First-principles data

The band of the N-H stretch of NH bonded to two Si (2 modes per cell) on amorphous Si3N4 with 4.3 F and 4.3 NH per nm² (supercell cross-section 1.2 nm²) was studied in rev-vdW-DF2 (remark: such values missed their lab check in r2SCAN+rVV10; one small patch, and a learned potential made the glass), where its intensity-weighted harmonic frequency ΣI_iω_i/ΣI_i equals 3468 cm⁻¹. Within rev-vdW-DF2, the band of the O-H stretch of weakly hydrogen-bonded OH bonded to Hf and Si (mixed with the O-H stretch of weakly hydrogen-bonded OH bonded to Si; one mode per cell) at the reacting site after the step O-HfBr3* + H → O-HfBr2* + HBr (earlier: HfBr4 binds at O-H and loses Br as HBr) on Q³ α-cristobalite SiO2(101) surface (4.9 SiOH nm⁻²) (supercell cross-section 1.6 nm²) (remark: such values missed their lab check in r2SCAN+rVV10; the product may have lower forms) is found to have a harmonic frequency of 3411 cm⁻¹. The band of the bend of CH bonded to two C and Si (mixed with the bend of CH bonded to two C; C-C stretch of CH bonded to two C; the highest in wavenumber of 3 such; one mode per cell) at the reacting site after the step Si-H* + CoCp2 → Si-C5H5* + CoH(C5H5) on H-saturated Si(100)-2×1 (two H per dimer, one on each Si) (supercell cross-section 1.2 nm²) was studied in rev-vdW-DF2 (remark: the product may have lower forms), where its harmonic frequency equals 1198 cm⁻¹. The band of the bend of OH bonded to Ga and In (the higher in wavenumber of 2 such; one mode per cell) at the reacting site after the step O-SiH3* + H2O → O-SiH2(OH)* + H2 (earlier: SiH3(NiPr2) binds at O-H and loses NiPr2 as HNiPr2) on amorphous InGaZnO4 with 6.9 OH per nm² (1.2 nm² cell) was studied in rev-vdW-DF2 (remark: such values missed their lab check in r2SCAN+rVV10; one small patch, and a learned potential made the glass; the product may have lower forms), where its harmonic frequency equals 1099 cm⁻¹.